First-principles data

Ti-Nb-Ga compound Ti₂NbGa₂ in #127 by r2SCAN meta-GGA => states at the Fermi level per eV per atom of its element (Ti 3d) 1.30, states at the Fermi level per eV per atom of its element (Nb 4d) 1.31, states at the Fermi level per eV per atom of its element (Ga 4s) 0.004, states at the Fermi level per eV per atom of its element (Ga 4p) 0.19
Y₅SiBi₄ in #87 by r2SCAN+rVV10 => states at the Fermi level per eV per atom of its element (Y 4d) 0.19, states at the Fermi level per eV per atom of its element (Si 3p) 0.47, states at the Fermi level per eV per atom of its element (Bi 6s) 0.002, states at the Fermi level per eV per atom of its element (Bi 6p) 0.28
Sc₄W₂Al₃C₃ (scandium tungsten aluminum carbide) in #15 by r2SCAN meta-GGA => states at the Fermi level per eV per atom of its element (Sc 3d) 0.48, states at the Fermi level per eV per atom of its element (W 5d) 0.64, states at the Fermi level per eV per atom of its element (Al 3p) 0.29, states at the Fermi level per eV per atom of its element (C 2p) 0.12
Y₆ON₅ in #12 by r2SCAN meta-GGA => states at the Fermi level per eV per atom of its element (Y 4d) 0.22, states at the Fermi level per eV per atom of its element (O 2p) 0.025, states at the Fermi level per eV per atom of its element (N 2p) 0.037
ordered SrGe₁.₅Si₀.₅ in #69 by r2SCAN meta-GGA => states at the Fermi level per eV per atom of its element (Sr 4d) 0.27, states at the Fermi level per eV per atom of its element (Ge 4s) 0.095, states at the Fermi level per eV per atom of its element (Ge 4p) 0.29, states at the Fermi level per eV per atom of its element (Si 3p) 0.29
CuIn₂Se₃S in #1 by r2SCAN+rVV10 => states at the Fermi level per eV per atom of its element (Cu 3d) 1.31, states at the Fermi level per eV per atom of its element (In 5s) 0.014, states at the Fermi level per eV per atom of its element (In 5p) 0.063, states at the Fermi level per eV per atom of its element (Se 4p) 0.96, states at the Fermi level per eV per atom of its element (S 3p) 0.59
Bi2SbTe3 in P-3m1 by r2SCAN+rVV10 => states at the Fermi level per eV per atom of its element (Bi 6s) 0.002, states at the Fermi level per eV per atom of its element (Bi 6p) 0.035, states at the Fermi level per eV per atom of its element (Sb 5s) 0.001, states at the Fermi level per eV per atom of its element (Sb 5p) 0.036, states at the Fermi level per eV per atom of its element (Te 5s) 0.005, states at the Fermi level per eV per atom of its element (Te 5p) 0.009
TiV2Ru in Immm by r2SCAN meta-GGA => states at the Fermi level per eV per atom of its element (Ti 3d) 0.43, states at the Fermi level per eV per atom of its element (V 3d) 0.61, states at the Fermi level per eV per atom of its element (Ru 4d) 0.14
Ca2Ni9Ga in Cmmm by r2SCAN meta-GGA => states at the Fermi level per eV per atom of its element (Ca 3d) 0.14, states at the Fermi level per eV per atom of its element (Ni 3d) 0.80, states at the Fermi level per eV per atom of its element (Ga 4s) 0.055, states at the Fermi level per eV per atom of its element (Ga 4p) 0.27
La-Rh-Pt compound La₄Rh₃Pt in #25 by r2SCAN meta-GGA => states at the Fermi level per eV per atom of its element (La 5d) 0.46, states at the Fermi level per eV per atom of its element (La 4f) 0.048, states at the Fermi level per eV per atom of its element (Rh 4d) 0.14, states at the Fermi level per eV per atom of its element (Pt 5d) 0.066
Mg-Zn compound Mg₂Zn₁₁ in #200 by r2SCAN meta-GGA => states at the Fermi level per eV per atom of its element (Zn 3d) 0.005
Ca-La-Au compound CaLaAu₂ in #38 by r2SCAN meta-GGA => states at the Fermi level per eV per atom of its element (Ca 3d) 0.43, states at the Fermi level per eV per atom of its element (La 5d) 1.24, states at the Fermi level per eV per atom of its element (La 4f) 0.14, states at the Fermi level per eV per atom of its element (Au 5d) 0.045
Cs₃In₂Br₇ (cesium indium bromide) in #139 by r2SCAN+rVV10 => states at the Fermi level per eV per atom of its element (In 5s) 0.49, states at the Fermi level per eV per atom of its element (In 5p) 0.085, states at the Fermi level per eV per atom of its element (Br 4p) 0.11
Yb3AuIn3Ge2 in P-62m by r2SCAN meta-GGA => states at the Fermi level per eV per atom of its element (Ge 4p) 0.13
In-Ga compound In₂Ga in #12 by r2SCAN meta-GGA => states at the Fermi level per eV per atom of its element (In 5s) 0.10, states at the Fermi level per eV per atom of its element (In 5p) 0.27, states at the Fermi level per eV per atom of its element (Ga 4s) 0.12, states at the Fermi level per eV per atom of its element (Ga 4p) 0.25
Mn₅As (manganese arsenide) in #65 by r2SCAN meta-GGA => states at the Fermi level per eV per atom of its element (Mn 3d) 0.49, states at the Fermi level per eV per atom of its element (As 4s) 0.017, states at the Fermi level per eV per atom of its element (As 4p) 0.19